r2SCAN run on TcIr3PtBe3 in P4mm finished: largest atomic magnetic moment = 0.74 μ_B, μ0M = 0.00 T, unsigned degree of spin polarisation at EF = 0.0 %, E(lowest non-FM order) − E(FM) = -17 meV per magnetic atom
r2SCAN+rVV10 run on KMnOBr2 in P4/mbm, #127 finished: largest atomic magnetic moment = 3.02 μ_B, μ0M = 0.00 T, E(lowest non-FM order) − E(FM) = -154 meV per magnetic atom
r2SCAN run on CeIr2B2C in I4/mmm, #139 finished: largest atomic magnetic moment = 0.46 μ_B, μ0M = 0.00 T, unsigned degree of spin polarisation at EF = 0.0 %, E(lowest non-FM order) − E(FM) = -9 meV per magnetic atom
r2SCAN+U run on KCoO2 in P4/nmm (remark: the magnetic order is undecided) finished: largest atomic magnetic moment = 2.68 μ_B, μ0M = 0.00 T
r2SCAN run on eta-W3Mn3C finished: largest atomic magnetic moment = 2.91 μ_B, μ0M = 0.40 T, unsigned degree of spin polarisation at EF = 9 %
r2SCAN run on Ti2TaAgCd in I4mm, #107 finished: largest atomic magnetic moment = 0.68 μ_B, μ0M = 0.00 T, unsigned degree of spin polarisation at EF = 0.0 %, E(lowest non-FM order) − E(FM) = -8 meV per magnetic atom
r2SCAN+rVV10 run on Ta3Co in Pm-3n finished: largest atomic magnetic moment = 0.79 μ_B, μ0M = 0.07 T, unsigned degree of spin polarisation at EF = 7 %, E(lowest non-FM order) − E(FM) = 2 meV per magnetic atom
r2SCAN run on MnBe3 in P4/mmm, #123 finished: largest atomic magnetic moment = 1.71 μ_B, μ0M = 0.00 T, unsigned degree of spin polarisation at EF = 0.0 %, E(lowest non-FM order) − E(FM) = -14 meV per magnetic atom
r2SCAN run on NaTcO3 in Pm-3m, #221 finished: largest atomic magnetic moment = 0.56 μ_B, μ0M = 0.00 T, unsigned degree of spin polarisation at EF = 0.0 %, E(lowest non-FM order) − E(FM) = -28 meV per magnetic atom
r2SCAN run on BaRh2 in Fd-3m finished: largest atomic magnetic moment = 0.28 μ_B, μ0M = 0.10 T, unsigned degree of spin polarisation at EF = 34 %, E(lowest non-FM order) − E(FM) = 8.9 meV per magnetic atom
r2SCAN+U run on rhombohedral LaNiO3 finished: largest atomic magnetic moment = 1.19 μ_B, μ0M = 0.20 T, unsigned degree of spin polarisation at EF = 100 %
r2SCAN+rVV10 run on Tl2Ni2Te3 in I4/mmm (remark: the magnetic order is undecided) finished: largest atomic magnetic moment = 0.58 μ_B, μ0M = 0.00 T, unsigned degree of spin polarisation at EF = 0.0 %, E(lowest non-FM order) − E(FM) = -2 meV per magnetic atom